Crystal	Symmetry	System	Functional	Result	measured
orthorhombic Ga2AlBP4	Amm2, no. 38	-4.5% [010] uniaxial strain, lateral dimensions fixed	GGA-PBEsol	lowest zone-centre optic mode frequency (negative when imaginary) 69.76 cm^-1	-
Ba2TcH7	Cm	+2.25% shear strain between [001] and [010]	HSE	lowest zone-centre optic mode frequency (negative when imaginary) 47.02 cm^-1	-
Y6P3TeS2	C2/m	+2.25% shear strain between [100] and [010]	GGA-PBEsol	lowest zone-centre optic mode frequency (negative when imaginary) 93.56 cm^-1	-
tetragonal BaMg4GeSi2	P4/mmm, no. 123	-	PET-OMat-S (machine-learned potential)	lowest zone-centre optic mode frequency (negative when imaginary) 93.36 cm^-1	-
tetragonal Rh2PdSb	I4/mmm, no. 139	-	PET-MAD-S 1.6 (machine-learned potential)	lowest zone-centre optic mode frequency (negative when imaginary) 141.4 cm^-1	-
InAl3Se4	P63mc	-	r2SCAN+D3(BJ)	lowest zone-centre optic mode frequency (negative when imaginary) 12.22 cm^-1	-
tetragonal PtCu2Al	I-4m2, no. 119	cell parameters taken from PtNi2Al	r²SCAN	lowest zone-centre optic mode frequency (negative when imaginary) 126.0 cm^-1	-
rhombohedral Nb2AuC	R-3m, no. 166	-	GGA-PBEsol	lowest zone-centre optic mode frequency (negative when imaginary) 77.60 cm^-1; phonon-limited basal-plane resistivity at room temperature 20.21 uOhm cm; phonon-limited electrical resistivity ρc at room temperature 32.51 uOhm cm; electron-phonon coupling strength λ 0.574; electron mean free path (EMFP) at room temperature 5.309 nm	-
tetragonal MnFeAl2	P4/mmm, no. 123	-1% (100) biaxial strain	r²SCAN	lowest zone-centre optic mode frequency (negative when imaginary) 167.9 cm^-1	-
monoclinic magnesium sesquicarbide (Mg2C3)	C2/m, no. 12	ε_[001] = +2.4%, uniaxial	DFT-LDA	lowest zone-centre optic mode frequency (negative when imaginary) 233.4 cm^-1	-
tetragonal CsRbCaCl4	I4mm, no. 107	-1.2% (001) biaxial strain	GGA-PBEsol	lowest zone-centre optic mode frequency (negative when imaginary) 22.27 cm^-1; one-third of the trace of the high-frequency dielectric tensor 2.626; long-wavelength refractive index n∞ averaged over polarisation directions 1.620; optical anisotropy Δn (ne − no) -0.001	-
SrLaPt2Zn2	P-3m1	-	MACE-MPA-0 (machine-learned potential)	lowest zone-centre optic mode frequency (negative when imaginary) 52.61 cm^-1	-
orthorhombic KLiTlTaSe4	I222, no. 23	-	GGA-PBEsol	lowest zone-centre optic mode frequency (negative when imaginary) 21.15 cm^-1; one-third of the trace of the high-frequency dielectric tensor 6.814; long-wavelength refractive index n∞ averaged over polarisation directions 2.610	-
orthorhombic cobalt monosilicide (CoSi)	Pnma, no. 62	ε_[010] = +0.5%, uniaxial	GGA-PBEsol	lowest zone-centre optic mode frequency (negative when imaginary) 144.1 cm^-1	-
PtAu	R-3m	on the lattice of PtPd	GGA-PBEsol	lowest zone-centre optic mode frequency (negative when imaginary) 87.44 cm^-1	-
trigonal LaAgCdSb2	P3m1, no. 156	-	r²SCAN	lowest zone-centre optic mode frequency (negative when imaginary) 42.59 cm^-1	-
trigonal selenium	-	-	rev-vdW-DF2	lowest zone-centre optic mode frequency (negative when imaginary) 122.0 cm^-1; directionally averaged lattice thermal conductivity κL at room temperature 2.736 W/mK; κL,c(300 K) 4.961 W/mK; direction-averaged lattice contribution to the thermal conductivity at room temperature with every element isotopically pure 2.789 W/mK	thermal conductivity = 0.02 W/(cm K) (hexagonal, 300 K), thermal conductivity = 4.52 W/(m K) (gray, along c, 300 K)
tetragonal BAl4As4Sb	I-4m2, no. 119	strained +4.5% in shear between [100] and [001]	GGA-PBEsol	lowest zone-centre optic mode frequency (negative when imaginary) 52.56 cm^-1	-
monoclinic PtTe5	P2/m, no. 10	-	r²SCAN	lowest zone-centre optic mode frequency (negative when imaginary) 37.08 cm^-1	-
rhombohedral InGa3P3Sb	R3m, no. 160	cell parameters taken from InAl3P3Sb	PET-OMAD-S (machine-learned potential)	lowest zone-centre optic mode frequency (negative when imaginary) 42.12 cm^-1	-
monoclinic In2Al2As3Sb	Cm, no. 8	-	SevenNet-l3i5 (machine-learned potential)	lowest zone-centre optic mode frequency (negative when imaginary) 47.31 cm^-1	-
tetragonal LaLuScAg3	I4/mmm, no. 139	-	GGA-PBEsol	lowest zone-centre optic mode frequency (negative when imaginary) 28.51 cm^-1	-
monoclinic CdHgZn2Te4	Cm, no. 8	ε_[100] = +1%, uniaxial	r²SCAN	lowest zone-centre optic mode frequency (negative when imaginary) 24.70 cm^-1	-
tetragonal AgAlSiSe4	I-4, no. 82	-	r²SCAN	lowest zone-centre optic mode frequency (negative when imaginary) 50.52 cm^-1; directionally averaged lattice thermal conductivity κL at room temperature 2.042 W/mK; κL perpendicular to c at room temperature 2.053 W/mK; κL,c(300 K) 2.020 W/mK; direction-averaged lattice contribution to the thermal conductivity at room temperature with every element isotopically pure 2.067 W/mK	-
monoclinic Rb2Cd2SnTe4	C2/m, no. 12	-	r²SCAN	lowest zone-centre optic mode frequency (negative when imaginary) 20.59 cm^-1; one-third of the trace of the high-frequency dielectric tensor 7.096; long-wavelength refractive index n∞ averaged over polarisation directions 2.664	-
rhombohedral MgCu2Zn2O5	R3m, no. 160	cell parameters taken from MgCd2Zn2O5	GGA-PBEsol	lowest zone-centre optic mode frequency (negative when imaginary) 58.36 cm^-1	-
hexagonal Sr2ZnAgP2	P-6m2, no. 187	-	GGA-PBEsol	lowest zone-centre optic mode frequency (negative when imaginary) 74.22 cm^-1	-
MgAuSb	F-43m	-	PET-OMat-S (machine-learned potential)	lowest zone-centre optic mode frequency (negative when imaginary) 107.6 cm^-1	-
tetragonal Ti2WIn	P4/mmm, no. 123	ε_[110] = +2%, uniaxial	r²SCAN	lowest zone-centre optic mode frequency (negative when imaginary) 116.5 cm^-1	-
monoclinic ordered In2S2.5Te0.5	C2/m, no. 12	-	MACE-MPA-0 (machine-learned potential)	lowest zone-centre optic mode frequency (negative when imaginary) -42.08 cm^-1	-
tetragonal CuAl2PSe2	I-4m2, no. 119	-	PET-OMat-S (machine-learned potential)	lowest zone-centre optic mode frequency (negative when imaginary) 67.39 cm^-1; directionally averaged lattice thermal conductivity κL at room temperature 6.661 W/mK; κL perpendicular to c at room temperature 8.108 W/mK; direction-averaged lattice contribution to the thermal conductivity at room temperature with every element isotopically pure 6.759 W/mK	-
orthorhombic zinc metasilicate (ZnSiO3)	Amm2, no. 38	-	GGA-PBEsol	lowest zone-centre optic mode frequency (negative when imaginary) 73.11 cm^-1; one-third of the trace of the high-frequency dielectric tensor 2.904; long-wavelength refractive index n∞ averaged over polarisation directions 1.704	ZnSiO3 (amorphous): refractive index = 1.65 (at 589 nm)